Calculated properties

tetragonal WSi$_{2}$ (I4/mmm, No. 139), hydrogen interstitial migration, slowest axis [001], without tunneling correction | RPBE + harmonic transition-state theory on rescaled r2SCAN geometries and vibrations (remark: not checked against measurements) | log₁₀[D(100 °C)/(m² s⁻¹)] -15.0 | log₁₀[D(400 °C)/(m² s⁻¹)] -10.7 | log₁₀[D(800 °C)/(m² s⁻¹)] -8.7 | diffusion E$_{a}$ (local Arrhenius slope, 400 °C) 0.71 eV | log10 of the diffusion pre-exponential factor D$_{0}$ (m²/s) at 400 °C -5.3
nitrogen vacancy located in the (11$\bar{2}$0) 180° domain wall of wurtzite-structure GaN, armchair IDB, q = +1, 1 defect per 114 Å² of wall, rigid planar wall motion | r2SCAN+rVV10 (remark: not checked against measurements) | domain-wall motion barrier without the defect, for the same wall area 2.263 eV
wurtzite BeO (P6$_{3}$mc, No. 186), B$_{\mathrm{Be}}$-B$_{\mathrm{Be}}$ associate, charge -2, atom: B with 2 O at 1.44 to 1.60 Å, 1 B at 1.53 Å and 1 Be at 2.09 Å, part of the defect | HSE06 ΔSCF on r2SCAN geometries (remark: such values missed their lab check, which had only other elements) | B 1s XPS chemical shift vs. B on the Be site (q = +1) -6.11 eV
zinc-blende ZnS, H$_{\mathrm{i}}$-H$_{\mathrm{i}}$ associate, charge 0, D2d symmetry, local vibrational mode: the 2nd highest of 4, mainly a rattling of the whole H2 molecule, 2-fold degenerate | HSE06 at r2SCAN's lattice | ω$_{harm}$ (64-site cell, 1 k-point) 790 cm-1
wurtzite AlN (P63mc), Hf on Al's site next to Zr on Al's site, charge +1, spin 1/2, about C1 symmetry, nucleus: N with 2 Al at 1.85 to 1.87 Å, 1 Hf at 2.04 Å and 1 Zr at 2.08 Å, 2.08 Å from the atom with the most spin | DFT-HSE06 | isotropic ¹⁴N hfcc -0.44 MHz | axial part b of the ¹⁴N hyperfine interaction (A∥ = a$_{iso}$ + 2b) 2.53 MHz | ¹⁴N nuclear quadrupole coupling constant 0.90 MHz | EFG asymmetry (V$_{xx}$ − V$_{yy}$)/V$_{zz}$ 0.27 | net spin within the atom's Voronoi cell 0.067 electrons | N$_{p}$↑ − N$_{p}$↓ in the atom's PAW sphere 0.014 electrons
a 3-atom Rh cluster on θ-TaN(0001), with a full layer of NH in the places of the next N, unreacted with the surface | DFT-PBEsol (remark: the same calculation in r2SCAN+rVV10 missed its lab check; an idealized termination) | ΔE(upright or heaped − flat-lying) 2.89 eV
amorphous Ga-Zn mixed oxide with a molar Ga-to-Zn ratio of 1:2, O atom (bonded to 1 Ga and 2 Zn at 1.84 to 1.95 Å), pristine, quenched model 7 | r2SCAN with semicore states (remark: such values missed their lab check; a learned potential made the glass) | electric quadrupole coupling constant C_Q of the O-17 nucleus 4.16 MHz
hexagonal wurtzite-phase CdSe, space group P6₃mc (No. 186), with Al on 6.25% of the Cd sites (1.1×10^21 cm^-3), periodic doping, neutral charge state, lattice vectors held at pristine r2SCAN+rVV10 values, SOC off | LAK on r2SCAN geometries (remark: not checked against measurements) | no. of mobile electrons per dopant atom 1
initially bare Ru(10-10), then modified (added O: 6.5 per nm²), recoil ejection of O from the surface, kick along the outward normal to the O atom, which has 3 O-Ru bonds to the surface and is outermost, 0.92 nm² cell at 0 K, one trajectory after a recoil of 6.101 eV | r2SCAN molecular dynamics | outward normal displacement of O at t = 6.56 fs 0.53 Å | outward normal displacement of O at t = 14.88 fs 1.06 Å | outward normal displacement of O at t = 25.95 fs 1.56 Å | outward normal displacement of O at t = 39.97 fs 2.02 Å | outward normal displacement of O at t = 62.83 fs 2.55 Å
amorphous In-Zn mixed oxide with a molar In-to-Zn ratio of 1:3, Zn atom (bonded to 4 O; to 5 O without the defect; 3.69 Å from the defect) at an O vacancy with one H 3.0 Å away (charge -1; as H on metal; the missing O was bonded to 1 In and 3 Zn; the metals nearest to the vacant site are Zn at 1.4 Å, Zn at 1.5 Å, In at 2.1 Å, Zn at 2.5 Å and Zn at 3.2 Å) | DFT-r2SCAN (remark: such values missed their lab check; a learned potential made the glass; it may ionize in a larger cell; metals trap two of the electrons, and in HSE06 such forms are almost never as stable as charge +1) | ⁶⁷Zn NQCC (C_Q) 32.5 MHz | electric-field-gradient (EFG) asymmetry η 0.40
Si$_{3}$H$_{8}$(ads) → SiH$_{3}$SiHSiH$_{3}$(ads) + H(ads) over EtCp-precovered (1.9 per nm²) Co/Si-terminated CoSi(100), supercell area of 1.56 nm² | rev-vdW-DF2 (remark: not checked against measurements; it may split as it lands) | surface reaction energy ΔE, each adsorbate in its own cell -0.41 eV
single tungsten adatom on Ta(110) whose surface layer is a quarter Mg | r2SCAN+rVV10 (remark: the adatom is metastable, as it's lower once it enters or rearranges the surface; the added element's arrangement is assumed) | nearest-neighbour distance to Ta at the preferred adsorption site 2.51 Å | adsorption height at the most stable site, measured from the clean surface's topmost atom 1.14 Å | Bader charge q in the most favorable site -0.92 e | absolute Hirshfeld spin moment of the adatom at its most stable site 0.00 μB
reaction of the NH$_{2}$O⁻ ion with SiH(GeH$_{3}$)$_{2}$-H (a cluster model of SiGe) in water that breaks the Si-H bond, with 3 extra explicit water molecules and 1 M etchant, via an associative route other than the lowest route identified | r2SCAN-D4/SMD//B3LYP-D4 (remark: this method missed its lab check; rough, as a constrained structure stands in for a saddle) | largest free energy barrier at 25 °C measured from the reactants or any preceding minimum 63.8 kJ/mol
Rh(100) with adsorbed CHCHCC | rev-vdW-DF2 | d$_{min}$(C–Rh), adsorbate C to surface Rh 2.01 Å | maximum C–C bond distance in the adsorbate 1.46 Å | C–H bond length in the adsorbate 1.10 Å
amorphous In-Ga mixed oxide with a molar In-to-Ga ratio of 1:1, O atom (bonded to 3 In and 1 Ga at 1.88 to 2.28 Å), pristine, quenched model 5 | LAK on r2SCAN geometries (remark: such values missed their lab check; a learned potential made the glass; the sign means little, as η is near 1) | electric quadrupole coupling constant C_Q of the O-17 nucleus -2.92 MHz
Ti (P63/mmc), free-standing 0.93 nm thick (0001) film, 4 atomic layers, 300 K, current along [1-100] | PBEsol on rescaled r2SCAN geometries (remark: not checked against measurements; the relaxation wasn't fully converged; functionals differ widely on its moments) | ballistic conductance per unit width at E − E$_{F}$ = -0.2 eV 10.8 G₀/nm | ballistic conductance per unit width at E − E$_{F}$ = -0.1 eV 11.5 G₀/nm | ballistic conductance per unit width at E − E$_{F}$ = +0.1 eV 11.6 G₀/nm | ballistic conductance per unit width at E − E$_{F}$ = +0.2 eV 11.9 G₀/nm
amorphous InGaZnO_x (In/Ga/Zn molar ratio 5/1/3), O atom (neighbours Ga at 1.85 Å (which has 4 O), Zn at 2.04 Å (4 O), In at 2.11 Å (5 O), Zn at 2.26 Å (4 O); 3.52 Å from the defect) at an O vacancy (charge +2; the missing O was bonded to 1 In, 1 Ga and 1 Zn; nearest metals Ga at 1.8 Å, Zn at 2.1 Å, In at 2.4 Å, Zn at 3.3 Å and In at 3.4 Å), broadening width 1 eV, energies corrected to reproduce the experimental peak in ZnO | r2SCAN with half a core hole (remark: not checked against measurements; a learned potential made the glass) | oxygen K-edge photoabsorption cross section at peak 1 of 3 1.31 Mb | peak absorption cross section at the oxygen K edge (2nd peak out of 3) 0.60 Mb | O K-edge XANES intensity at the top of peak 3 of 3 (as a cross section) 0.55 Mb
gas-phase reaction AlFI$_{2}$ + HI → AlI$_{3}$ + HF | ωB97X-D3(BJ) | singlet TS entropy relative to isolated reactants (T = 298 K, p = 1 bar) -150.3 J/(mol K) | zero-point energy of the singlet transition state relative to the separated reactants -0.2 kJ/mol
Y-substituted polar orthorhombic ZrO$_{2}$ with Y on 12.5% of cation sites and 3.12% of the O sites vacant to compensate it, (001) film, 0% biaxial strain, Zr$_{28}$Y$_{4}$O$_{62}$ SQS cell, single domain, axis 1 = long axis, axis 3 ∥ P (fluorite reference) | r2SCAN+rVV10 (remark: not checked against measurements; a more distorted form of the stress-free polar phase is lower) | effective thin-film piezoelectric coefficient d$_{33}$,f (substrate-clamped, along the surface normal) -2.71 pm/V
Ta diffusion along the coincidence interface of Mo(001) with TiN(001), 8:9 coincidence cell, rotation angle 45°, TiN strained by -0.7% and -0.7% | DFT-PBEsol (remark: the same calculation in r2SCAN missed its lab check; an idealized interface) | E$_{segr}$ vs the solute in its ground-state site in bulk Mo (<0 = bound) -0.40 eV
RuSi (Pm-3m), Os migration by the interstitial mechanism | optB86b-vdW on r2SCAN geometries (remark: not checked against measurements) | E$_{m}$ (3D) 0.81 eV | solution energy at the highest saddle point, relative to bulk Os 8.25 eV | E$_{int}$ − E$_{min}$, with E$_{int}$ for the true interstitial and E$_{min}$ for the lowest-energy form, on a host site 0.23 eV | interstitial migration energy E$_{m}$ along a path that never takes a substitutional site 0.58 eV
α-cristobalite SiO2(101) with 4.9 single silanols per nm², etch step (*O)3Si(CF3) + HCl(g) → (*O)3SiCl + CHF3(g) (HCl replacing CF3), 1.63 nm² cell | transition-state theory on HSE06-D3(BJ)//r2SCAN+rVV10 with a CCSD(T) cluster correction (remark: r2SCAN+rVV10 missed its lab check on barriers) | log10 of the forward rate constant (s⁻¹) at 25 °C, starting from the adsorbed reactant -39.0 | log10 of the forward rate constant (s⁻¹) at 250 °C, starting from the adsorbed reactant -16.9 | log10 of the forward rate constant (s⁻¹) at 600 °C, starting from the adsorbed reactant -5.2
the reaction Ni(acac)2* → Ni(acac)* + acac* on Al/Ni-terminated NiAl(110) precovered with 3.0 C2H5 per nm², 1.64 nm² cell, acac: acetylacetonate | RPBE//rev-vdW-DF2 (remark: the path may rise further; only an estimate, as no saddle converged) | transition-state energy relative to the gas-phase reactant 1.18 eV
Ta5 cluster on Pt(111), before reaction with the surface | DFT-PBEsol (remark: the same calculation in r2SCAN+rVV10 missed its lab check; rests on an intact structure that is metastable against reacting with the surface) | ΔE(upright or heaped − flat-lying) 0.78 eV
clean Pd(111), ordered monolayer of the thiol C12H26S (R-SH → RS* + ½ H2, R = dodecyl), areal density 3.81 nm⁻², 1-molecule supercell | r2SCAN+rVV10 on rev-vdW-DF2 geometries (remark: this kind of calculation missed its lab check; r2SCAN+rVV10's magnetism here may be an artefact; such changes were mostly too negative) | work function change upon coating -1.53 eV
Ta(NtBu)(NEt2)3 adsorbed on hydroxylated wurtzite ZnO(0001), with 5.6 bridging OH per nm², associative (non-dissociative) adsorption at 0.69 nm⁻² | rev-vdW-DF2//r2SCAN+rVV10 (remark: not checked against measurements; partly dissociated, with a bond stretched by over 18%; the slab has an unscreened polarization field; a bond of the surface opens) | binding energy to the surface (negative if bound) -1.76 eV
gas-phase reaction SnCl$_{2}$ + HBr → SnBrCl + HCl | ωB97M-V//ωB97X-D3(BJ) | enthalpy of reaction at 298 K -10.3 kJ/mol | ΔG$_{rxn}$ (100 °C, 1 bar) -12.0 kJ/mol | ΔG$_{rxn}$ (200 °C, 1 bar) -12.4 kJ/mol | ΔG$_{rxn}$ (300 °C, 1 bar) -12.8 kJ/mol | ΔG$_{rxn}$ (400 °C, 1 bar) -13.2 kJ/mol
aqueous Si-N bond-breaking etch reaction between two HF molecules and the Si(NHSiH$_{3}$)(OH)$_{2}$-NHSiH$_{3}$ cluster model of SiN_x, associative mechanism, not the lowest pathway located, 3 additional explicit waters, preformed etchant complex at 1 mol/L | r2SCAN-D4/SMD//B3LYP-D4 (remark: this method missed its lab check; ωB97M-V's Si-N barriers are far below those from measured etch rates) | largest free energy barrier at 25 °C measured from the reactants or any preceding minimum 44.5 kJ/mol
reaction Ru(cyclo[CCHCHCHCHCH])(chd)* → Ru(chd)* + cyclo[CCHCHCHCHCH]* on Al/Ru-terminated RuAl(110), chd: 1,3-cyclohexadiene | r2SCAN+rVV10//rev-vdW-DF2 (remark: this method puts whole depositions too far uphill; an adsorbate's ring lies on the surface, and has nearly left its metal; the slab's lower magnetic state isn't used) | surface reaction energy ΔE, each adsorbate in its own cell 0.39 eV
thermal ALD of TiSi2 on Si/Ti-terminated C54-TiSi2(131) (axes a < b < c) from Ti(CH3CH(CH3)O)4, then SiH3CH3, doses: 10 Pa for 2 s then 100 Pa for 10 s, with 5 s purges | a mean-field microkinetic model on optB88-vdW//rev-vdW-DF2 (worse than guessing on published processes) (remark: this model missed its lab check; growth from the precursor alone may be false; the model has no sink for the precursor's carbon, so any that stays limits growth; saturation is unsure, as dense layers rebuild the surface; no growth of TiSi2, with solid SiC favoured; that may be false, as this functional puts deposition too far uphill) | net GPC (Si, 400 °C) 0.00 atoms/nm² | net GPC (Ti, 400 °C) 0.00 atoms/nm²
individual Au adatom at the Al(111) B-step with triangular microfacets | transition-state theory on RPBE with r2SCAN+rVV10's prefactor (remark: the same calculation in r2SCAN+rVV10 missed its lab check on barriers; the prefactor is assumed, and may be tenfold off; only a scale, as the barrier is under 3 kT) | exchange rate per path for step descent at 250 °C 1.2e+11 s⁻¹ | exchange rate per path for step descent at 400 °C 2.1e+11 s⁻¹
reaction Ir(EtCp)(cod)(g) + 30 HCOOH(g) → Ir(s) + 45 CO(g) + 51/2 H2(g) + 15 H2O(g), cod: 1,5-cyclooctadiene | r2SCAN+rVV10//rev-vdW-DF2 (remark: this method missed its lab check, putting depositions too far uphill) | reaction energy (electronic) 53.29 eV | free energy of reaction, ΔG$_{r}$, at 200 °C and a partial pressure of 1 bar for each gas 8.40 eV | free energy of reaction, ΔG$_{r}$, at 300 °C and a partial pressure of 1 bar for each gas 0.66 eV | free energy of reaction, ΔG$_{r}$, at 400 °C and a partial pressure of 1 bar for each gas -7.09 eV